Simulation summary

At the hybrid DFT (HSE06) level, chalcopyrite GaAgSe2 (+0.75% [110]/[001] shear strain) shows a theoretical smallest direct gap of 1.419 eV, a m_h* (harmonic average over directions) of 0.309 m_0, an elastic strain energy of 0.117 meV atom⁻¹ and a shear stress of 0.193 GPa. When unstrained GaAgSe2 (I-42d) is measured, the band gap is 1.8 eV.

According to DD-PBE0, LuSbO4 (I41/amd) has a theoretical smallest direct gap of 4.805 eV and a median ħω of optical transitions of 11.24 eV.